Simulation summary

Task: estimate the r2SCAN result for the 10 O atoms (those within 4 Å of the defect) at interstitial H (charge -1; as H on metal; nearest metals Zn at 1.6 Å, In at 2.1 Å, Ga at 2.7 Å, Zn at 2.8 Å and In at 3.2 Å) in amorphous In-Ga-Zn oxide (In:Ga:Zn = 2:1:1) (remark: not checked against measurements; a learned potential made the glass; usually not the lowest form at this charge; without the cell's charged background, about 0.2 eV higher per unit of positive charge).
Answer: mean initial-state ΔE_B(O 1s) relative to the same atoms with no defect -0.06 eV

Task: estimate the LAK on r2SCAN geometries result for a Zn atom (bonded to 4 O at 1.92 to 2.00 Å) in a-In–Ga–Zn–O with cation ratio In:Ga:Zn = 5:1:6 (quenched structure 2, no defects) (remark: such values missed their lab check; a learned potential made the glass).
Answer: QCC C_Q for Zn-67 10.1 MHz